Simulation summary

## tetragonal (P42/nmc) HfO2 co-doped with 3.12 at.% Al and 3.12 at.% Ta (cation basis), stress-free, Hf30AlTaO64 SQS supercell, one configuration
r2SCAN+rVV10 results
remark: the tetragonal cell is distorted, and is tetragonal only on average
mean Bader charge of Al: 2.59 e
mean Bader charge of Hf: 2.74 e
mean Bader charge of Ta: 3.03 e
mean Bader charge of O: -1.37 e

## SiO2 on the polar planes of SiC (4H polytype, model 3), O atom (bonded to 2 Si at 1.60 to 1.67 Å with an angle of 148°; 3.4 Å from the defect's centre; 1.6 Å into the amorphous SiO2 from the interface at the C face (000-1) of 4H-SiC) at interstitial C (charge -1; spin moment 1 μB; 0.4 Å into the amorphous SiO2 from the interface at the C face (000-1) of 4H-SiC) in a stack
PBEsol ΔSCF on HSE06 geometries results
remark: atoms' shifts narrowly missed their lab check; one small model of the interface; the mean of any spin-split line; a lower structure may be missing
core-level O 1s binding-energy shift (relative to the same atom without the defect): -1.25 eV

## HF on the bare (111) surface of bixbyite In2O3, molecular adsorption, coverage 0.56 nm⁻²
r2SCAN+rVV10 results
remark: not checked against measurements; at best metastable, as a reacted form is lower in r2SCAN+rVV10
adsorption energy (negative if bound): -0.31 eV

## wurtzite CoO(0001) with 5.7 bridging OH per nm² (a model of cobalt's native oxide) versus methylated amorphous SiO2 (a model of SiOCH), with 2.8 Si-CH3 and 1.4 OH per nm², initial uptake of bis(ethylcyclopentadienyl)ruthenium after the inhibitor acetic acid (100 Pa; a full layer wherever it stays), precursor pressure at the surface 10 Pa
transition-state theory on rev-vdW-DF2//r2SCAN+rVV10 (no better than guessing on published processes) results
remark: this method missed its lab check on sticking probabilities; first steps on ideal surfaces, not a film's selectivity; one patch of a glass that a learned potential made; the limits are for a further step that takes 1 s or no time; the slab may have a lower form; this approach missed its lab check on selectivity; this method nearly closes the oxide's gap; uptake on oxidised Co is rough
lower limit of log10 of the uptake rate on oxidised Co over that on SiOCH (150 °C): -12.1
lower limit of log10 of the uptake rate on oxidised Co over that on SiOCH (250 °C): -13.3
lower limit of log10 of the uptake rate on oxidised Co over that on SiOCH (350 °C): -14.1
upper limit of log10 of the uptake rate on oxidised Co over that on SiOCH (150 °C): -0.2
upper limit of log10 of the uptake rate on oxidised Co over that on SiOCH (250 °C): -1.2
upper limit of log10 of the uptake rate on oxidised Co over that on SiOCH (350 °C): -1.8

## amorphous 1:3:6 indium-gallium-zinc oxide, O atom (neighbours Ga at 1.86 Å (which has 4 O), Ga at 1.86 Å (4 O), Zn at 2.06 Å (4 O); 2.3 Å from the defect) at an O vacancy (charge +2; the missing O was bonded to 1 In, 1 Ga and 1 Zn; nearest metals Ga at 2.3 Å, Zn at 2.4 Å, In at 2.5 Å, Ga at 2.7 Å and Zn at 3.2 Å), spectrum broadened by 1 eV, photon energies calibrated using the experimental ZnO peak
r2SCAN with half a core hole results
remark: such values missed their lab check; a learned potential made the glass
peak energy of the O K-edge absorption (5th of 5 peaks): 547.0 eV

## 3C-SiC (No. 216), substitutional boron on the carbon site neighboring substitutional boron on the silicon site (BC–BSi), lowest-energy structure taken separately for each charge
HSE results
remark: not checked against measurements
relaxation volume (charge -1, Fermi level at the valence band top): -1.1 Å³
relaxation volume (charge -1, Fermi level at the conduction band bottom): -0.7 Å³
slope of the formation energy with tensile biaxial strain in the (001) plane (charge -1, Fermi level at the valence band top): 21 meV/%
slope of the formation energy with tensile strain under uniaxial stress along [110] (charge -1, Fermi level at the valence band top, minimum over orientations): 5 meV/%
slope of the formation energy with tensile strain under uniaxial stress along [110] (charge -1, Fermi level at the valence band top, maximum over orientations): 18 meV/%

## melt-quenched amorphous InGaZnO4 (quench rate 3 K/ps), O atom (bonded to 1 In, 1 Ga and 1 Zn; 3.28 Å from the defect) at an O vacancy holding one H (charge +1; as H on metal; the missing O was bonded to 2 In, 1 Ga and 1 Zn; nearest metals In at 2.1 Å, Zn at 2.2 Å, Ga at 2.2 Å, In at 2.8 Å and Ga at 3.3 Å)
HSE06 on r2SCAN geometries results
remark: such values missed their lab check; a learned potential made the glass; includes a lasting rearrangement of the glass
quadrupole coupling C_Q of ¹⁷O: 4.97 MHz

## β-Si3N4(0001) with 6.0 surface NH2 and 6.0 surface NH species per square nanometre, reaction N-H* + N-SiH(NMe2)2* → (N)2SiH(NMe2)* + HNMe2 (later ligand exchange; following N-H* + SiH(NMe2)3 → N-SiH(NMe2)2* + HNMe2; the grafted Si is bonded to one NH of the surface), lateral cell area of 1.50 nm²
rev-vdW-DF2//r2SCAN+rVV10 results
remark: r2SCAN+rVV10 missed its lab check on barriers; a lower path may exist; may be largely strain
activation barrier: 2.32 eV
reverse barrier (from an intermediate): 1.34 eV
overall barrier (largest rise from any state to a later one, desorption included): 2.32 eV